Y₂PS in P4/mmm / SCAN (remark: doubtful: it includes the strain energy of another functional's geometry) / energy of mixing from YS and YP in the Fm-3m structure -64.22 meV/atom